Simulation summary

* Cu3Pd4O12 [Im-3]: DFT (r2SCAN) ε2^inter(3 eV) 12, ε2^inter(5 eV) 6.2
* La4Au3Zn [Pmm2, No. 25]: DFT (r2SCAN) E_form -0.74 eV atom⁻¹